First-principles data

TiCl4 on the bare ruthenium (10-10) surface, molecular adsorption, coverage 1.09 nm⁻² | r2SCAN+rVV10 | net Bader charge of the adsorbate -0.66 e | adsorbate-induced work function change 0.20 eV
180° polarization domain wall on the (010) plane of orthorhombic Hf0.944Si0.056O2 (space group No. 29, Pca2_1), tetragonal component conserved, polar layers matched across the boundary, one sample of random alloy disorder on 216 sites | PBEsol on r2SCAN+rVV10 geometries (remark: not checked against measurements; the walls aren't all flat; a lower form on the path isn't counted) | wall energy 153 mJ/m² | mean barrier for the wall to move one step, held flat (with oxygen staying in its cation tetrahedron) 69 mJ/m²
anatase-phase TiO2 in which tin replaces 1 of the titanium atoms in 8 formula units, epitaxial (101) film at 0% misfit strain, P-42m symmetry, axes referred to the undistorted anatase cell | LDA (remark: the same calculation in r2SCAN+rVV10 missed its lab check; r2SCAN+rVV10 missed a lab check of how strain shifts anatase's soft mode) | wavenumber of the soft transverse optical phonon polarised along a 132 cm^-1 | b-axis soft-mode frequency 132 cm^-1 | soft TO mode frequency for E ∥ c 310 cm^-1 | soft-mode dielectric strength normalised to the sum over all polar phonons (E ∥ a) 0.14 | soft-mode dielectric strength normalised to the sum over all polar phonons (E ∥ b) 0.14 | relative contribution of the soft mode to the lattice dielectric constant along c 0.35
Si(100)-(2×1), with one H on each dimer atom, reaction Si-H* + Ru(tmm)(CO)3 → Si-Ru(CO)3(tmm·H)* (Ru(tmm)(CO)3 = tricarbonyl(trimethylenemethane)ruthenium) at a full inhibitor layer of butylphosphonic acid (bound by BuPO3H2 + H* → PC4H10O3* + H2; 5.1 per nm²), 1.18 nm² cell | optB88-vdW//r2SCAN+rVV10 (remark: not checked against measurements; a surface atom is drawn up, over an unknown barrier; from a constrained structure, not a true saddle; its electronic state is in doubt; other bonds change too) | ΔETS (vs. separated reactants) 5.30 eV | activation energy Ea referenced to the adsorbed state 5.91 eV | change in transition-state energy on inhibition, inhibited minus uninhibited, most favourable site on each surface 4.22 eV
amorphous In-Ga-Zn oxide (In:Ga:Zn = 1:2:1), O atom (bonded to 3 In and 1 Ga; 3.71 Å from the defect) at interstitial H (charge +1; as a hydroxyl; nearest metals In at 2.5 Å, Ga at 2.5 Å, In at 2.6 Å, Ga at 3.0 Å and Ga at 3.0 Å) | r2SCAN (remark: such values missed their lab check; a learned potential made the glass; includes a lasting rearrangement of the glass) | ¹⁷O quadrupolar coupling constant C_Q -2.05 MHz | quadrupole asymmetry parameter η 0.85
amorphous SiO2 with 4.1 OH per nm², reaction O-H* + Hf(NMe2)4 → O-Hf(NMe2)3* + HNMe2 (Hf(NMe2)4 = tetrakis(dimethylamido)hafnium) at a full inhibitor layer of dichlorodimethylsilane (bound by SiMe2Cl2 + H* → SiC2H6Cl* + HCl; 2.8 per nm²), less one molecule per cell,, 1.45 nm² cell | r2SCAN+rVV10 (remark: not checked against measurements; one patch of a glass that a learned potential made; the slab has a lower form) | reaction energy to the adsorbed products, relative to the separated reactants -1.89 eV | overall reaction energy, separated reactants to separated products -1.24 eV
InGaZnO4 (indium gallium zinc oxide) (P2/m), complex formed by a Zn-on-Ga antisite defect and the O vacancy, cation-ordered structure, O site coordinated by 2 Ga + 2 Zn (mean distance 1.99 Å), total magnetic moment 1 μB for q = 0 and 0 μB for q = -1 | r2SCAN (remark: one charge is never the lowest (negative U); one charge would lose its carrier to a band; such values missed their lab check) | E(q = 0, Req of q = -1) − E(q = 0, Req of q = 0) 1.06 eV | electron–phonon coupling strength (Huang–Rhys factor) in charge state 0, from the geometry of charge state -1 57 | effective mode energy in charge state 0, one-dimensional 0/-1 configuration coordinate 15 meV | effective mode energy in charge state -1, one-dimensional 0/-1 configuration coordinate 19 meV | full width at half maximum of the emission band at 0 K for hole capture at charge -1 0.43 eV
the aqueous cleavage of the Ga-O bond of [Ga(H2O)5-OH2]³⁺ by water, 3 further explicit waters, in pure water, water exchange | ωB97M-V/C-PCM//B3LYP-D4 (remark: this method missed its lab check; continuum solvation is poor at so high a charge; ωB97M-V's barriers on metals are below measured ones) | effective activation Gibbs energy at 25 °C (maximum rise above the lowest preceding minimum, reactants included) 67.1 kJ/mol | log₁₀(k_TST/s⁻¹) per bond (pure H₂O, 25 °C) 1.0
product complex of the gas-phase silylation Al(N(CH3)2)3 + SiH4 → Al(N(CH3)2)2(SiH3) + HN(CH3)2, spin-zero state | ωB97M-V//ωB97X-D3(BJ) (remark: not checked against measurements) | enthalpy at 298 K with respect to the infinitely separated reactants -26.7 kJ/mol
OsAl(110) surface, CsCl prototype, beneath a thin TiN film quenched from the melt, film areal density 43×10¹⁴ cm⁻², averaged over 2 structural models, A = 102 Å² | r2SCAN (remark: a learned potential made the layer; the bare face reconstructs in this cell) | average Al-Ti bonding distance, added atoms to substrate atoms 2.71 angstrom | average Os-N bonding distance, added atoms to substrate atoms 2.12 angstrom | average Os-Ti bonding distance, added atoms to substrate atoms 2.87 angstrom
neutral complex [MoO2(C2H3O2)(C2H4O2)(OH)(H2O)] in water, distorted octahedral, singlet, ligand bound by 2 carboxyl O, protonated at carboxyl O; ligand, in any protonation state: acetate | ωB97M-V/SMD//B3LYP-D4 with no outer waters | Wiberg bond order, Mo–carboxyl O (minimum) 0.19 | Mo–O(ligand carboxyl) Wiberg bond order (max.) 0.51 | minimum Wiberg index of the Mo=O bonds 1.79 | largest Mo=O Wiberg bond index 1.81 | WBO(Mo–OH) 0.67 | Mo–OH2 Wiberg bond index 0.19
manganese at a Σ5 coincidence-site-lattice symmetric tilt boundary in fcc Cu, (210) plane and [001] tilt axis, substituted for Cu, areal solute concentration 1.17 atoms/nm² | r2SCAN + Landauer transport (remark: this method missed its lab check on pure metals' clean boundaries; what a magnetic solute adds depends strongly on the functional; may not be converged) | RA of the spin-up channel alone 0.294 fΩ m² | specific resistance, ↓ spin channel only 0.398 fΩ m²
fluorine substituting for oxygen in amorphous gallium zinc oxide with Ga:Zn = 2:1, O site, originally CN = 3 with r(O–Ga) = 1.82, 1.84 Å and r(O–Zn) = 1.95 Å, EC − EF = 0, w.r.t. ½F2 and ½O2 | HSE06 (remark: a learned potential made the glass; not checked against measurements; one site in one model; includes a lasting rearrangement of the glass) | defect formation energy, q = +1 -0.25 eV | defect formation energy, q = -1 0.47 eV
β-trisilicon tetranitride (P63/m), Ir substitutional on Si, total magnetization (μB): 0 for q = -3, 1 for q = -4 | r2SCAN (remark: an unsure charge correction) | configuration coordinate displacement ΔQ for the -3/-4 transition 3.80 amu^½ Å | maximum displacement of any atom between the q = -3 and q = -4 geometries 0.23 angstrom
gas-phase abstraction reaction of O atoms with SiH2Cl2 to give SiHCl2 and OH | transition-state theory with Eckart tunneling on r2SCAN-D4//ωB97X-D3(BJ) | log₁₀[k∞(100 °C)/(cm³ molec⁻¹ s⁻¹)] -9.2 | log₁₀[k∞(200 °C)/(cm³ molec⁻¹ s⁻¹)] -9.3 | log₁₀[k∞(300 °C)/(cm³ molec⁻¹ s⁻¹)] -9.4 | log₁₀[k∞(400 °C)/(cm³ molec⁻¹ s⁻¹)] -9.5
w-Ga0.75Sc0.25N:Gd with Gd at 4.17% of cation sites, stress-free, Ga34Sc12Gd2N48 SQS supercell, one configuration | r2SCAN+rVV10 | effective coordination of Ga atoms 4.0 | d_mean(Ga), bond length 1.958 angstrom | effective coordination of Sc atoms 4.0 | d_mean(Sc), bond length 2.081 angstrom | effective coordination of Gd atoms 4.0 | d_mean(Gd), bond length 2.235 angstrom
nitrided SiO2 layer on (11-20)-oriented 4H-SiC, Si dangling bond (backed by two C and one N) (charge -1; 0.4 Å into the 4H-SiC from the interface; nearest its centre are Si at 0.0 Å, N at 1.9 Å and C at 2.0 Å) in a stack | PBEsol on HSE06 geometries (remark: atoms' shifts narrowly missed their lab check; one small model of the interface) | initial-state C 1s BE with the defect minus that without it, for one atom 3.8 Å from the defect center -0.44 eV | initial-state N 1s BE with the defect minus that without it, for one atom 3.8 Å from the defect center -0.44 eV
(001)-oriented Rh2Si surface (Pnma), outer planes as cut: Si/Rh/Rh/Si at depths of 0.0/0.3/1.3/1.6 Å, axes: 5.5 × 3.9 × 7.4 Å | rev-vdW-DF2 (remark: not checked against measurements) | surface energy γ (at mid-range chemical potentials) 2.34 J/m² | surface energy γ (Si-poor limit) 2.52 J/m² | surface energy γ (Si-rich limit) 2.16 J/m²
gas-phase reaction between ZrCl4 and SiH2 yielding the insertion product Zr(SiH2Cl)Cl3 | r2SCAN-D4//ωB97X-D3(BJ) (remark: the same calculation in ωB97M-V missed its lab check on transition metals' reaction enthalpies; the bond is only partly broken in the product) | reaction enthalpy ΔHr (298 K) -146.1 kJ/mol
isolated Al⁰–Sr⁰ atom pair, lowest-lying state found, central collision (b = 0), energy in the centre-of-mass frame | scalar-relativistic MP2 (remark: not checked against measurements) | r_min(E = 1 eV) 2.427 angstrom | r_min(E = 3 eV) 2.121 angstrom | r_min(E = 10 eV) 1.709 angstrom | r_min(E = 30 eV) 1.361 angstrom | r_min(E = 100 eV) 1.024 angstrom | r_min(E = 300 eV) 0.734 angstrom
Cu at the coincidence interface of Mo(110) with Ti-terminated TiN(111), one solute atom per 0.98 nm², matched at 14:13 surface cells, rotated by 0.8°, TiN strained by 0.2% and -2.7% | r2SCAN (remark: not checked against measurements; an idealized interface, with no sites tried inside the TiN) | min E_seg vs. substitutional solute in bulk Mo (E_seg < 0: segregation favored) -0.37 eV
Pca2_1 Hf0.5Zr0.5O2(001) ferroelectric capacitor with RuAl(110) top and bottom electrodes in short circuit, single-domain ordered-alloy film of 6 cation layers, abrupt interfaces, CsCl-type RuAl coherently strained to the film, cubic fluorite as the polarization reference | TASK on r2SCAN+rVV10 geometries (remark: the same calculation in HSE06 missed its lab check; the film is so thin that its interfaces distort its middle) | Φn (P pointing away from the interface) 1.96 eV | electron barrier Φe at the interface with positive bound polarization charge 1.87 eV | hole injection barrier at the electrode from which the polarization points away 3.38 eV | EF − EV at the interface that the polarisation points towards 3.47 eV
rock salt AlN with Y on 16.7% of the cation sites, stress-free, one quasi-random Al40Y8N48 cell | PBEsol (remark: the same calculation in r2SCAN+rVV10 missed its lab check) | energy referenced to the wurtzite polymorph 181.6 meV per formula unit
amorphous HfO2 with 6.7 OH/nm², bis(ethylcyclopentadienyl)ruthenium adsorbed on a full inhibitor layer of (dimethylamino)trimethylsilane (bound by SiMe3(NMe2) + H* → SiC3H9* + C2H7N; 2.5 per nm²), less one molecule per cell,, surface cell area 1.19 nm² | optB88-vdW//r2SCAN+rVV10 (remark: not checked against measurements; one patch of a glass that a learned potential made) | adsorption energy of the intact molecule, negative when bound -1.31 eV
capacitor stack at 0 V (film: wurtzite GaN (0001), both electrodes: Ti-terminated TiB2 (0001)), monodomain film of 8 cation layers, abrupt interfaces, TiB2 in the AlB2 structure strained to match it, layer 1 at the tail of the polarization vector | r2SCAN+rVV10 (remark: not checked against measurements; the electrode is strained by up to 5.2%) | average cation Bader charge in cation layer 7 1.26 e | average cation Bader charge in cation layer 8 0.89 e
gaseous Si(NEt2)2⁺, doublet, cation of: bis(diethylamido)silicon | ωB97X-D3(BJ) | net Hirshfeld charge on the Si atom 0.52 e | Hirshfeld charge on each diethylamido ligand 0.24 e | Hirshfeld spin density on Si 0.62 | Hirshfeld spin population on each diethylamido ligand 0.18
gaseous chlorodimethylindium (InMe2Cl), Cl atom (bonded to In), isolated molecule | r2SCAN on r2SCAN+rVV10 geometries | ground-state partial charge on Cl from Bader analysis -0.66 e | Bader charge of Cl with the core hole (hole charge included) 0.09 e
H-covered GaN(000-1), reaction GaCH3(g) + H* → GaH(CH3)* (insertion in a surface bond) at a surface N atom, H on three top atoms in four, 1.05 nm² cell | transition-state theory on RPBE//r2SCAN+rVV10 (remark: not checked against measurements) | common logarithm of the barrier-crossing frequency per free site, in s⁻¹, from the gas at 1 Torr and 700 °C -0.8 | common logarithm of the barrier-crossing frequency per free site, in s⁻¹, from the gas at 1 Torr and 900 °C -0.2 | common logarithm of the barrier-crossing frequency per free site, in s⁻¹, from the gas at 1 Torr and 1100 °C 0.3 | log₁₀ of the first-order rate constant for reaction from the adsorbed state, in s⁻¹, at 700 °C 8.1 | log₁₀ of the first-order rate constant for reaction from the adsorbed state, in s⁻¹, at 900 °C 9.0 | log₁₀ of the first-order rate constant for reaction from the adsorbed state, in s⁻¹, at 1100 °C 9.6
ordered Hf0.5Zr0.5O2 (Pc), W substitutional on Hf, total magnetization (μB): 0 for q = +2, 1 for q = +1 | r2SCAN (remark: the host also self-traps holes; such values missed their lab check) | full width at half maximum of the emission band at 0 K for hole capture at charge +1 0.50 eV
step from cyclo[CCH(O)CHCHCHCH]* and O* (initial state) to cyclo[CCH(O)CCHCHCH]* and OH* (final state) on the Mo(111) facet | rev-vdW-DF2 (remark: not checked against measurements) | ΔrE for separately adsorbed species 0.47 eV
MgCl2(10-14) slab, reaction Mg(NH2)2* → Mg vacancy + Mg(NH2)2(g) at a top Mg atom (originally bonded to 5 Cl), 1.56 nm² supercell | HSE06-D3(BJ)//r2SCAN+rVV10 (remark: not checked against measurements) | etch product desorption energy 4.45 eV
amorphous In-Ga-Zn oxide (In:Ga:Zn = 2:1:2), O atom (neighbours Zn at 1.98 Å (which has 4 O), Zn at 2.03 Å (5 O), In at 2.15 Å (6 O), In at 2.23 Å (5 O); 2.99 Å from the defect) at interstitial H (charge -1; as H on metal; nearest metals Zn at 1.8 Å, In at 1.8 Å, Zn at 3.0 Å, Ga at 3.0 Å and In at 3.0 Å) | r2SCAN (remark: not checked against measurements; a learned potential made the glass; usually not the lowest form at this charge; includes a lasting rearrangement of the glass; without the cell's charged background, about 0.2 eV higher per unit of positive charge; with the core hole its sign may differ) | O 1s XPS binding energy shift (initial-state approximation) referenced to the mean of all O sites in the defect-free film -0.23 eV | O 1s binding energy shift in the initial-state approximation, relative to the same atom without the defect -0.27 eV